PBEsol on r2SCAN+rVV10 geometries gives a short-circuited W(110)/HfO2(001)/W(110) capacitor with a polar Pca2_1 film (8 cation planes thick, bcc W strained to fit the film, abrupt single-domain model, polarization counted from cubic fluorite, with 1/2 N added for each outermost cation at its top interface, polarized away from the top interface) (remark: the same calculation in HSE06 missed its lab check) a Φn (P pointing away from the interface) of 1.67 eV, an electron Schottky barrier height with polarization pointing toward the interface of 2.05 eV, a p-type SBH (polarization away from the interface) of 2.74 eV and a Φp (P pointing toward the interface) of 2.36 eV.

r2SCAN meta-GGA gives an H atom (of a hydroxyl; nearest O at 0.987 and 1.75 Å; its O has Zn at 2.09 Å (which has 4 O), In at 2.19 Å (6 O), In at 2.36 Å (6 O)) at interstitial H (charge -1; as a hydroxyl; nearest metals Zn at 2.5 Å, Ga at 2.7 Å, In at 2.7 Å, Zn at 2.7 Å and In at 2.9 Å) in amorphous multicomponent oxide with In, Ga and Zn cations in a mole ratio of 3:1:1 (remark: such values missed their lab check, which had only other elements; a learned potential made the glass; it may ionize in a larger cell; metals trap two of the electrons, and in HSE06 such forms are almost never as stable as charge +1) a ²H quadrupolar coupling constant (C_Q) of 0.228 MHz and an electric field gradient asymmetry parameter of 0.06.

harmonic transition-state theory on optB88-vdW//rev-vdW-DF2 predicts that the reaction Me-amd* → CH3NC(CH3)NCH2* + H* on Cu(111) (Me-amd: N,N'-dimethylacetamidinate) (remark: the same calculation in rev-vdW-DF2 missed its lab check on barriers) has a log10 k_fwd (s⁻¹) at 200 °C of 0.6, a log10 k_fwd (s⁻¹) at 300 °C of 2.7, a log10 k_fwd (s⁻¹) at 400 °C of 4.2 and a 300 °C reverse rate constant per site at unit coverages, log10(k/s⁻¹) of 8.1.

r2SCAN meta-GGA gives a Ga atom (with a share of the trapped electrons; neighbours O at 1.87, 1.87 and 1.89 Å; nearest metal Ga at 2.64 Å; 1.59 Å from the defect) at an O vacancy (charge 0; the missing O was bonded to 1 In and 2 Ga; nearest metals Ga at 1.6 Å, Ga at 1.6 Å, In at 2.3 Å, Ga at 3.5 Å and Ga at 3.8 Å) in amorphous multicomponent oxide with In, Ga and Zn cations in a mole ratio of 2:3:1 (remark: a learned potential made the glass) a s-electron gain inside the atomic sphere vs. the same atom with no defect of 0.06.

r2SCAN+rVV10 predicts that a surface Al atom (bonded to 3 N, and to Cl of the adsorbate; 1.8 Å below the adsorbate-free surface's top heavy atom; one of 2 alike) beside intact adsorbed BCl3 on AlN(0001) with 0.75 F per top-layer Al atom (coverage = 1.00/nm2) (remark: the slab has an unscreened polarization field; a bond of the surface opens) has a shortest Al–N bond length of 1.85 Å, a distance from Al to its farthest bonded N neighbor of 1.87 Å and an Al(surface)-Cl(adsorbate) bond distance of 2.30 Å.

PBEsol ΔSCF on r2SCAN+rVV10 geometries predicts that a W atom (in F5W; bonded to 5 F, and to Pt of the surface) of the adsorbed product of the step WF6 → WF5* + F* on bare Pt(111) slab (coverage = 0.94/nm2) (remark: its lab check passed, but had no case like this; the program warned about the relaxation's electronic state; its calibration, in a metal, may not carry over; the product may have lower forms; less sure for a transition metal in a compound) has a binding energy of the W 4f7/2 photoemission line (zero at the Fermi level, calibrated using one measured line) of 34.38 eV.

harmonic transition-state theory on optB88-vdW//rev-vdW-DF2 gives the reaction Ni(CH2CHCH2)2* + H* → Ni(CH2CHCH2)* + CH3CHCH2* on Ni-terminated δ-Ni2Si(100) (axes b < a < c) precovered with 7.6 H per nm² (1.05 nm² cell) (remark: the same calculation in rev-vdW-DF2 missed its lab check on clean surfaces' barriers; the layer rearranges into a higher form than its reference, and a lower one may exist; may be too fast, as any rise to the separated fragments isn't counted) a log10 of the forward reaction rate per site in s⁻¹ at unit coverages and 200 °C of 5.0, a log10 of the forward reaction rate per site in s⁻¹ at unit coverages and 300 °C of 6.3 and a log10 of the forward reaction rate per site in s⁻¹ at unit coverages and 400 °C of 7.3.

HSE06 hybrid DFT gives V_O close to the interface of SiO2 with unstrained Si0.25Ge0.75(001) (at a depth of 1.5 Å in amorphous SiO2 from interface 1, 2-fold coordinated by Si) (remark: one site in one model; not converged with the cell's size; this method missed its lab check) a defect effective U parameter centered on charge state +1 of -1.49 eV.

ωB97X-D3(BJ) predicts that the reactant complex of the gas-phase protolysis Cu(dmap)2 + CH3OH → Cu(CH3O)(dmap) + Hdmap (doublet; Hdmap: 1-dimethylamino-2-propanol, dmap: 1-dimethylamino-2-propoxide) has an entropy change from the isolated reactants at 298 K and 1 bar of -153.6 J/(mol K), a Hirshfeld partial charge summed over the first reactant's atoms of 0.10 e and a sum of atomic spin populations over the first reactant of 1.00.

HISS predicts that Te incorporated on the O sublattice in alpha-Al2O3 (space group R-3c, #167) (total magnetic moment 1 μB for q = +3 and 0 μB for q = +2, metastable configuration at q = +2) (remark: one charge is never the lowest (negative U); from an extrapolated curve; such barriers missed their lab check, and real ones can be far lower) has a height of the crossing point above the initial-state minimum in the configuration coordinate diagram, hole capture at q = +2 of 1.18 eV.

DFT (PBEsol) predicts that Co substituting for Mo at the coincidence interface of tetragonal MoSi2(110) with Ti-terminated TiN(111) (area per solute 0.71 nm², supercell with 4:9 surface cells, rotation angle 0.1°, in-plane strains in TiN of 0.9% and 0.6%) (remark: not checked against measurements; an idealized interface, with no sites tried inside the TiN) has a solute binding energy at the most stable site relative to a substitutional site in bulk MoSi2, negative if bound of -1.93 eV.

HSE06 hybrid DFT predicts that H at an interstitial site in amorphous Ga-Zn oxide (Ga:Zn = 1:1 at. ratio) (site-averaged value) (remark: a learned potential made the glass; not checked against measurements; some of its traps are shallow in r2SCAN, and may ionise in a larger cell) has an E_rel of OH next to two trapped electrons (charge -1, hydride taken as zero) of -0.14 eV.

DD-PBE0 on HSE06 geometries predicts that C on O's site next to Sr on Hf's site in monoclinic HfO2 (space group P21/c) (charge -1, spin 1/2, on the O site with 3 Hf at a mean 2.08 Å, about C1 symmetry, nucleus: Hf with 7 O at 2.05 to 2.21 Å, 3.04 Å from the atom with the most spin) (remark: the isotropic part lacks core polarization) has an isotropic hyperfine coupling constant of ¹⁷⁷Hf of 8.70 MHz and a ¹⁷⁷Hf dipolar HFC A_dip (A∥ = A_iso + 2A_dip) of 0.89 MHz.

r2SCAN+rVV10 predicts that the etch step (*Ge)2(*GeH)Ge• + COF2(g) → (*Ge)2(*GeH)GeF + COF(g) (the dangling bond taking F from COF2) on Ge(100)-(2×1), with one H on each dimer atom (1.28 nm² cell) has a Δμz per cell (TS − initial surface, z pointing out of the surface) of -0.19 e Å, a charge q on the reacting Ge at the TS geometry by Hirshfeld partitioning of 0.11 e, a charge q on the reacting C at the TS geometry by Hirshfeld partitioning of 0.22 e, a charge q on the reacting F at the TS geometry by Hirshfeld partitioning of -0.11 e and a shift in the out-of-plane dipole per cell relative to the pre-step surface (positive toward vacuum, after reaction and loss of any volatile product) of -0.20 e Å.

r2SCAN+rVV10 gives the reaction Ge-Ge + HCl → Ge-Cl + H-Ge of one molecule with one Ge-Ge bond in amorphous GeSe (at the bond with the lowest transition state found) (remark: barely checked against measurements; a learned potential made the glass; probably about 0.2 eV too low, to judge by coupled cluster on molecules; the molecule may have easier ways to react; the attacked bond doesn't fully break) an activation energy Ea from the lowest-energy pre-reaction state at the bond of 0.67 eV.

r2SCAN on HSE06 geometries gives an Al–La defect pair (Al_Si–La_Hf) in hafnon (HfSiO4) (q = -1, S = 1/2, approximately C1 symmetry) a total aluminum spin population of -0.01 electrons, a total hafnium spin population of -0.02 electrons, a total lanthanum spin population of 0.01 electrons, a total oxygen spin population of 1.02 electrons and a total silicon spin population of 0.00 electrons.